Computed values

Task: estimate the HSE06 ΔSCF result for an added N atom (bonded to 1 O at 1.54 Å, 1 Al at 1.87 Å, 1 Ga at 2.04 Å and 1 In at 2.27 Å; 0.1 Å into the amorphous InGaZnO4 from the interface) at an O vacancy with added N (charge +1; 0.1 Å into the amorphous InGaZnO4 from the interface) in a stack of amorphous Al2O3 on an amorphous InGaZnO4 substrate (remark: atoms' shifts narrowly missed their lab check; one small model of the interface; includes a wider rearrangement of the stack).
Answer: N 1s BE vs. amorphous InGaZnO4 VBM (calibrated to one measured line) 396.71 eV